Formula; Space group; Case; Theory; Remark; Result
Cd5Se2Te3; Immm, #71; -; DFT (PBEsol); -; volume 25.2 Å³/atom
Nb4ZrC4; I4/m, #87; -; DFT (r2SCAN); -; volume 12.8 Å³/atom
Ag2MoBr6; R-3, #148; +1% uniaxial deformation along [11-20]; r2SCAN+rVV10; -; "density of electronic states g(E) within roughly 0.2 eV on either side of the Fermi level 0.552 states/eV per atom; spin polarization around the Fermi energy 96.38 %; largest on-site spin moment 2.074 μB; strain energy 0.196 meV per atom; uniaxial stress (+ tensile, − compressive) 0.273 GPa"
Fe4PdPtB4; P4/m, #83; in the ferromagnetic phase; hybrid DFT (HSE06); doubtful: it includes the strain energy of another functional's geometry; E_f -0.06 eV/atom
Mg3Cd3Se2Te4; P3m1, #156; -; MACE-MPA-0 (machine-learned potential); -; E_f -0.78 eV/atom
SbOBr; P4/nmm; +4.5% biaxial strain in the (001) plane; vdW-DF-cx; doubtful: it relaxed to a cell whose proportions differ from the given one's by over 8%; computed band-gap energy 1.08 eV
LaCuZn2Si; Imm2, #44; keeping the LaAuZn2Si lattice; DFT (r2SCAN); -; "mean nearest-neighbour (NN) spacing 2.664 Å; mean distance between the copper site and the 4 closest atoms 2.543 Å"
MgHg3STe3; R3m; -; DFT (LDA); -; E_f -0.33 eV/atom
Zr2CoNi; Amm2, #38; -1% uniaxial deformation along [001]; PBEsol+DMFT; -; computed band-gap energy 0.00 eV
CaYPd4Si2P2; P4mm, #99; -; SCAN; -; volume 16.6 Å³/atom
Fe6In2SnPb3; Imm2, #44; P = 3 GPa; DFT (r2SCAN); not the ground state; "distance from In to its farthest first-shell neighbor 2.671 Å; ΔV/V0 -3.757 %"
Na2La2SbCl5; I4/mmm, #139; P = 2 GPa; vdW-DF-C09; -; volume 30.3 Å³/atom
Hf2NbMo3; R-3m; -1% biaxial strain in the (0001) plane; PET-MAD-S 1.6 (machine-learned potential); -; volume 18.1 Å³/atom
Pb4CdS3Se2; I4/mmm; -; MACE-MPA-0 (machine-learned potential); -; incompressibility 34 GPa
C3H6N6O5; P21/c, #14; P = 6 GPa; MACE-MPA-0+D3(BJ) (machine-learned potential); -; lowest zone-center optical phonon frequency (negative if imaginary) 44.01 1/cm
SnMgSe2; Pmc21, #26; -; DFT (r2SCAN); -; CBM effective mass 0.65 m0